Formula; Theory; Remark; Reaction energy for separately adsorbed reactants and products [eV]
HCO(ads) → CO(ads) + H(ads) on Al-terminated NiAl(100); rev-vdW-DF2; not checked against measurements; 0.56